Computed values

crystal & space group & case & functional & calculated bandgap energy [eV] \\
\hline
Cu3Si2 & R-3m & +2.25% shear strain between [0001] and [1-100] & DFT-r2SCAN & 0.0 \\